Computed values

adsorbed layer of Cl atoms on Al/Ru-terminated RuAl(110), 1.01 nm² cell by r²SCAN+rVV10//rev-vdW-DF2 (remark: not checked against measurements; the slab's lower magnetic state isn't used) -> E_f per adsorbate at 1.0 nm⁻² (average, referenced to Cl2(g)) -2.51 eV, E_f per adsorbate at 3.0 nm⁻² (average, referenced to Cl2(g)) -2.55 eV, E_f per adsorbate at 4.9 nm⁻² (average, referenced to Cl2(g)) -2.53 eV, E_f per adsorbate at 5.9 nm⁻² (average, referenced to Cl2(g)) -2.54 eV, E_f per adsorbate at 7.9 nm⁻² (average, referenced to Cl2(g)) -2.49 eV, E_f per adsorbate at 9.9 nm⁻² (average, referenced to Cl2(g)) -2.22 eV
amorphous SiO2 with 4.1 OH per nm², inhibitor layer of octylphosphonic acid (bound by OctPO3H2 + OH* → PC8H18O3* + H2O), 1.45 nm² cell by r²SCAN+rVV10 (remark: this method missed its lab check on layers' densities and losses; one patch of a glass that a learned potential made; the slab has a lower form) -> reaction energy per added molecule from 0 to 0.7 per nm² -1.18 eV, reaction energy per added molecule from 0.7 to 1.4 per nm² -1.00 eV, reaction energy per added molecule from 1.4 to 2.1 per nm² -0.71 eV, reaction energy per added molecule from 2.1 to 2.8 per nm² -0.90 eV, reaction energy per added molecule from 2.8 to 3.4 per nm² -0.40 eV, reaction energy per added molecule from 3.4 to 4.1 per nm² -0.85 eV
Si vacancy near the interface of SiO2 on 4H-SiC(11-20), 3.8 Å into the 4H-SiC from interface 2, at a site bonded to 4 C by HISS (remark: one site in one model; shallow levels aren't counted; the defect moves or rebonds away from this site) -> stable charge state at the VBM of 4H-SiC 2 e, thermodynamically stable charge state with the Fermi level at the 4H-SiC CBM -3 e
SO2 adsorbed on Si(111), with one H on each top Si atom, coverage 0.87 per nm², intact by r²SCAN+rVV10 -> q_ads (Bader, net) -0.05 e, vacuum level shift ΔE_vac due to adsorption -0.05 eV
amorphous In-Ga-Zn oxide (In:Ga:Zn = 4:1:1), O atom (bonded to 4 In; 2.56 Å from the defect) at interstitial H (charge -1; as H on metal; nearest metals In at 1.8 Å, In at 2.0 Å, In at 2.4 Å, In at 3.2 Å and In at 3.6 Å) by HSE06 on r²SCAN geometries (remark: such values missed their lab check; a learned potential made the glass; the structure isn't a minimum in HSE06; usually not the lowest form at this charge; includes a lasting rearrangement of the glass) -> C_Q (e²qQ/h) of ¹⁷O -1.41 MHz
gaseous Mn(OH), name: hydroxomanganese by ωB97M-V without VV10//ωB97X-D3(BJ) (remark: not checked against measurements) -> average static electronic dipole polarizability 8.00 Å³
acid-promoted hydrolysis of the Si–C linkage in Si(OH)F2–CH2SiH3 (model compound for SiC or SiCO) with aqueous H3O⁺, 3 further explicit waters, etchant at 1 mol/L, associative path by r²SCAN-D4/SMD//B3LYP-D4 (remark: this method missed its lab check; probably too high, as the hydronium must stay beside the bond) -> overall free-energy barrier ΔG‡ (25 °C, largest climb from the reactants or any earlier minimum) 169.9 kJ/mol, log10 of the Eyring rate constant per bond (s⁻¹) at 25 °C and 1 M etchant -17.0
the reaction Ru(tmm)(CO)* → Ru(CO)* + tmm* on Ru(10-11), tmm: trimethylenemethane by harmonic transition-state theory on RPBE//rev-vdW-DF2 (remark: no saddle was found on the path) -> log10(k_1/s⁻¹), forward step, T = 200 °C 5.8, log10(k_1/s⁻¹), forward step, T = 300 °C 7.3, log10(k_1/s⁻¹), forward step, T = 400 °C 8.3, log10 of the backward rate constant in site⁻¹ s⁻¹ at 300 °C and unit coverages 7.2
free-standing (201) slab of antipolar orthorhombic (Pbca) Hf0.5Zr0.5O2 with 5 cation layers, indexed on a 10.0 × 5.2 × 5.1 Å cell, Hf and Zr in alternate planes, bare by r²SCAN+rVV10 (remark: the same calculation in HSE06 missed its lab check; it may have no barrier to the lower form; only metastable; the k-mesh can miss a band edge) -> E_vac − E_VBM(bulk) on the side with the higher vacuum level 7.07 eV, bulk-referenced ionization potential on the side with the lower vacuum level 6.74 eV
AlN (space group P63mc), wurtzite structure, under a constant hydrostatic pressure of 4 GPa, in tension along [2-1-10], other stresses relaxed, stress and strain counted from the hydrostatic state by r2SCAN -> lowest normal-mode frequency of a small supercell at tensile strain ε = 15% (centre-of-mass translations omitted, negative for an unstable mode) 5.28 THz
the reaction CH3C(C)C(CH)CH3* → CH3C(C)C(C)CH3* + H* on Ru/Si-terminated CsCl-type RuSi(110) by r²SCAN+rVV10//rev-vdW-DF2 (remark: the same calculation in rev-vdW-DF2 missed its lab check) -> activation energy (E_a) relative to the adsorbed reactant state 0.40 eV
initially clean W(110) with 4.7 F atoms added per nm², recoil ejection of F from the surface, kick along the outward normal to the F atom, which has 2 F-W bonds to the surface and is outermost, 0.85 nm² cell at 0 K, one trajectory after a recoil of 5.708 eV by r²SCAN molecular dynamics (remark: may be off, as the trajectory didn't conserve energy well) -> ΔE_pot at 7.31 fs 1.07 eV, ΔE_pot at 15.82 fs 2.55 eV, ΔE_pot at 24.42 fs 3.50 eV, ΔE_pot at 37.1 fs 4.24 eV, ΔE_pot at 52.54 fs 4.51 eV, ΔE_pot at 67.38 fs 4.61 eV
gaseous C2N2, name: cyanogen by PBE0-D3(BJ)//ωB97X-D3(BJ) (remark: not checked against measurements) -> vertical detachment energy of the anion 0.93 eV
reaction Mo(N(CH3)2)4* → Mo(N(CH3)2)3* + N(CH3)2* on Mo(110) by rev-vdW-DF2 (remark: this method puts whole depositions too far uphill) -> energy of reaction with all species adsorbed separately -1.55 eV
chlorinated monoclinic HfO2(-111), with 9.2 Cl per nm², ligand transfer Cl* + Hhfac → hfac* + HCl, which hands hfac to a top Hf atom (originally bonded to 4 O and 3 Cl), 1.31 nm² cell by r²SCAN+rVV10 (remark: includes the strain of a crowded layer; the saddle may be that of another motion) -> oxygen-hafnium distance in the transition-state geometry, for the bond that forms 2.11 angstrom, hydrogen-chlorine distance in the transition-state geometry, for the bond that forms 1.32 angstrom, r(H-O) at the TS, bond broken 1.58 angstrom, lower limit of the imaginary vibrational frequency at the transition state 35 cm^-1
clean Cu(111), surface Cu atom (bonded to 9 Cu, and to Ge of the adsorbate; level with the adsorbate-free surface's top heavy atom; one of 3 alike) beside reacted GeH2 (split into Ge (on Cu) and 2 × H (on Cu)), coverage 1.14 per nm² by RPBE ΔSCF on r²SCAN+rVV10 geometries (remark: its lab check passed, but had no case like this; other products may be lower) -> BE(Cu 2p3/2) relative to the Fermi edge with single-line experimental calibration 932.89 eV, Cu 2p3/2 BE shift from the substrate signal 0.08 eV
gas-phase dissociation InMeCl2⁺ → InCl2 + CH3⁺ by ωB97M-V//ωB97X-D3(BJ) (remark: not checked against measurements) -> reaction energy for dissociation at 0 K 2.55 eV
one Ru atom on free-standing pristine monolayer 1H-WSe2, at 2% biaxial tension by r²SCAN+rVV10 (remark: not checked against measurements) -> activation energy for penetration of the sheet from its lowest-energy site 0.83 eV
the reaction CH2CCCH* → CH2CC* + CH* on Rh(211) by RPBE//rev-vdW-DF2 -> activation energy (E_a) relative to the adsorbed reactant state 1.19 eV
gas-phase reaction Si(nPr)(OMe)3 + H2O → Si(nPr)(OH)(OMe)2 + MeOH by ωB97M-V//PBE0-D3(BJ) (remark: not checked against measurements) -> enthalpy of reaction at 298 K 1.4 kJ/mol, ΔG_r at 298 K and 1 bar -3 kJ/mol, ΔG_r at 500 K and 1 bar -8 kJ/mol, ΔG_r at 700 K and 1 bar -13 kJ/mol
AlH3 on the Al/Ir-terminated (110) surface of IrAl by RPBE//rev-vdW-DF2 (remark: the same calculation in rev-vdW-DF2 missed its lab check; a bond is so stretched that an adsorbate may be little more than its pieces) -> ΔE_ads (negative for stable adsorption) -3.27 eV, E_f relative to Al(s) and H2(g) -1.97 eV
electron-induced loss of a singly charged chlorine cation from gas-phase PFCl leaving neutral PF and 2 free electrons by ωB97M-V//ωB97X-D3(BJ) (remark: not checked against measurements) -> thermochemical threshold E_th(0 K) 16.58 eV
Lu3Pd4 (space group R-3, no. 148), r2SCAN structure by HSE06 + Boltzmann transport with a constant mean free path (remark: not checked against measurements) -> three-axis average of the transverse orbital MR at a field-mean free path product of 100 T nm 2.4 %, three-axis average of the transverse orbital MR at a field-mean free path product of 1000 T nm 54 %, relative resistivity change from orbital motion in a longitudinal magnetic field, averaged over three axes at Bℓ = 100 T nm 1.2 %, relative resistivity change from orbital motion in a longitudinal magnetic field, averaged over three axes at Bℓ = 1000 T nm 25 %
bare TiN(100) vs. a-SiO2, σ(OH) = 4.1 nm⁻², initial uptake of (1-ethyl-1,4-cyclohexadiene)(ethylbenzene)ruthenium with no inhibitor, precursor at 10 Pa by transition-state theory on rev-vdW-DF2//r²SCAN+rVV10 (no better than guessing on published processes) (remark: this method missed its lab check on sticking probabilities; first steps on ideal surfaces, not a film's selectivity; one patch of a glass that a learned potential made; the limits are for a further step that takes 1 s or no time; the reference surface relaxed to a lower form; the slab has a lower form; this approach missed its lab check on selectivity; uptake on SiO2 is rough; uptake on TiN(100) may be too low) -> lower bound of log10 of the TiN(100)-to-SiO2 uptake-rate ratio at 150 °C -10.2, lower bound of log10 of the TiN(100)-to-SiO2 uptake-rate ratio at 250 °C -8.2, lower bound of log10 of the TiN(100)-to-SiO2 uptake-rate ratio at 350 °C -6.7, upper limit of log10 of the uptake rate on TiN(100) over that on SiO2 at 150 °C -4.1, upper limit of log10 of the uptake rate on TiN(100) over that on SiO2 at 250 °C -0.4, upper limit of log10 of the uptake rate on TiN(100) over that on SiO2 at 350 °C 0.4